Calculated properties

We ran vdW-DF-cx on NbTaAl6 (C2/m) and found that its DOS within ~0.2 eV of EF is 0.161 states/eV per atom.

We ran r2SCAN+SOC on In7P6Sb (R3m) (remark: doubtful: it includes the strain energy of another functional's geometry) and found that its E_form is -0.3 eV/atom.

We ran HSE06 on TaGa2Al3 (P-4m2) and found that its lowest zone-center optical phonon frequency (negative if imaginary) is 96.53 1/cm.

We ran HSE06 on BeZnS2 (Cm) and found that its calculated VBM–CBM gap is 4.1 eV.

When SrMn2Sb2 (P-3m1) (+2% biaxial strain in the (0001) plane) is calculated with r2SCAN+SOC (remark: not the ground state), the magnetic moment is 1.8 μB/atom.

We ran HSE06 on YLuO3 (R32) (on the lattice of YScO3) and found that its calculated VBM–CBM gap is 6.2 eV.

When Pb4ZnS2Te3 (R3m) is calculated with r2SCAN+rVV10, the E_form is -0.4 eV/atom.

We ran PBEsol on KCaI2Br (P1) (+3% biaxial strain in the (001) plane) and found that its strain energy is 5.412 meV/atom and its direction-averaged in-plane stress σip (positive for tension) is 0.708 GPa.

When lanthanum digermanide (I4_1/amd) (on the lattice of LaSi2) is calculated with r2SCAN, the ρ(300 K) is 36 μΩ-cm. As measured, unstrained LaGe2 (phase not stated) has a resistivity of 87 μΩ cm (298 K).

When Sr3YAl8 (P3m1) (on the lattice of Ca3YAl8) is calculated with r2SCAN, the 300 K lattice-scattering resistivity in the basal plane is 26.34 μΩ-cm, the ρph(300 K) along c is 26.17 μΩ-cm, the electron-phonon interaction constant lambda is 0.379 and the electron mean free path (EMFP) at 300 K is 6.926 nm.

We ran PBEsol on Hf3ZrSi2 (Fmm2) and found that its DOS within ~0.4 eV of EF is 0.482 states/eV per atom, its highest zone-center phonon frequency of the computed cell is 350.8 1/cm and its mixing enthalpy with respect to I4/mcm Hf2Si and I4/mcm Zr2Si is 1.758 meV/atom.

We ran TASK on Mg5HgO6 (P-6m2) and found that its optical transition energy (median) is 8.082 eV.